Within LAK, AgBiBr6Cs2 [Fm-3m, no. 225] (+1.5% (001) biaxial strain) is found to have a ΔE vs. the undeformed cell of 2.057 meV/atom and a mean biaxial stress (tension positive) of 0.597 GPa.
BrCl3CsMgRb [I4mm, no. 107] (+1% (001) biaxial strain) was studied in r²SCAN, where its ΔE vs. the undeformed cell equals 0.890 meV/atom and its mean biaxial stress (tension positive) equals 0.442 GPa.
Within PBEsol, PbSe2 [I4/mcm, no. 140] (uniaxially strained by +1.5% along [100], zero transverse strain) is found to have a ΔE vs. the undeformed cell of 1.370 meV/atom and a uniaxial stress σ (positive in tension) of 1.099 GPa.
Within r²SCAN, InSbSn [P63mc, no. 186] (-1.2% strain applied along the [0001] axis) is found to have a ΔE vs. the undeformed cell of 0.475 meV/atom and a uniaxial stress σ (positive in tension) of -0.529 GPa.
Within PET-OMat-S (machine-learned potential), ilmenite-type LiNbO3 (+1% (0001) biaxial strain) is found to have a ΔE vs. the undeformed cell of 1.984 meV/atom and a mean biaxial stress (tension positive) of 2.738 GPa.
Within PBEsol, AgCuFr2S4Ti [C222, no. 21] (-1% strain applied along the [010] axis) is found to have a ΔE vs. the undeformed cell of 0.312 meV/atom and a uniaxial stress σ (positive in tension) of -0.409 GPa.
Within PET-MAD-S 1.6 (machine-learned potential), ordered Sr0.75Ca0.25Br2 [I4/mmm, no. 139] (+3% strain applied along the [001] axis) is found to have a ΔE vs. the undeformed cell of 5.634 meV/atom and a uniaxial stress σ (positive in tension) of 1.823 GPa.
Within HSE06, antiperovskite Sr3SnO [Pm-3m] (+2.4% biaxial strain in the (001) plane) is found to have a ΔE vs. the undeformed cell of 11.73 meV/atom.
Within r²SCAN, AcKSe2 [R-3m] (-3% biaxial strain in the (0001) plane) is found to have a ΔE vs. the undeformed cell of 14.78 meV/atom and a mean biaxial stress (tension positive) of -2.338 GPa.
K2NiF4-type Ba2O4Sn (+1% strain applied along the [110] axis) was studied in MACE-MPA-0 (machine-learned potential), where its ΔE vs. the undeformed cell equals 0.695 meV/atom and its uniaxial stress σ (positive in tension) equals 1.292 GPa.
Within MACE-MPA-0 (machine-learned potential), TmBi2O4Br [P4/mmm] (+1.5% biaxial strain in the (001) plane, other dimensions held) is found to have a ΔE vs. the undeformed cell of 5.961 meV/atom and a mean biaxial stress (tension positive) of 3.535 GPa.
Within r²SCAN, ordered BeZn0.5Hg0.5S2 [P-42m, no. 111] (+1% biaxial strain parallel to (001), zero out-of-plane strain) is found to have a ΔE vs. the undeformed cell of 1.945 meV/atom and a mean biaxial stress (tension positive) of 1.671 GPa.